Within r2SCAN, a free-standing 1.24 nm thick (111) film of NiSi2 (Fm-3m) (12 atomic layers, both faces Si-terminated and cut 0.78 Å above the next Ni layer, with 8 N atoms/nm² adsorbed in an ordered layer on the top face, 300 K, current along [1-21]) (remark: not checked against measurements; the adsorbed layer is unstable against desorbing as molecules) is found to have a ballistic conductance per width of 6.85 G₀/nm, a ballistic conductance per cross-sectional area of 0.427 ×10¹⁵ S/m², a ratio to the bulk's ballistic conductance per area of 0.747, a ratio to the bulk's conductivity (at the same constant relaxation time) of 0.576 and a ratio to the clean film's ballistic conductance (along the same crystal direction) of 0.852.

Within RPBE on rescaled r²SCAN geometries, an isolated 0.72 nm thick (0001) slab of hexagonal TaN (tantalum(III) nitride) (#187) (thickness 5 atomic layers, two Ta-terminated surfaces, plus an ordered top-side H adlayer, areal density 6.7 at./nm², T = 300 K, I ∥ [1-100]) (remark: not checked against measurements; functionals differ widely on its moments) is found to have a ballistic conductance per width of 4.71 G₀/nm, a ballistic conductance per cross-sectional area of 0.501 ×10¹⁵ S/m², a ratio to the bulk's ballistic conductance per area of 12.1, a ratio to the bulk's conductivity (at the same constant relaxation time) of 10.4 and a ratio to the clean film's ballistic conductance (along the same crystal direction) of 0.577.

Within PBEsol on rescaled r²SCAN geometries, an isolated 1.9 nm thick (10-10) slab of trigonal Al3 Pt2 (#164) (16 atomic layers, Al-terminated on both sides, T = 300 K, transport along [1-210]) (remark: not checked against measurements) is found to have a ballistic conductance per width (Fermi level shifted by -0.2 eV) of 11.0 G₀/nm, a ballistic conductance per width (Fermi level shifted by -0.1 eV) of 10.3 G₀/nm, a ballistic conductance per width (Fermi level shifted by +0.1 eV) of 8.75 G₀/nm and a ballistic conductance per width (Fermi level shifted by +0.2 eV) of 8.67 G₀/nm.

Within r2SCAN, a free-standing 0.42 nm thick (100) film of Cu3Al (Pmmn) (with the a axis shorter than b, 2 atomic layers, 300 K, current along [010]) (remark: not checked against measurements) is found to have a ballistic conductance per width of 6.34 G₀/nm, a ballistic conductance per cross-sectional area of 1.17 ×10¹⁵ S/m², a ratio to the bulk's ballistic conductance per area of 1.25 and a ratio to the bulk's conductivity (at the same constant relaxation time) of 1.15.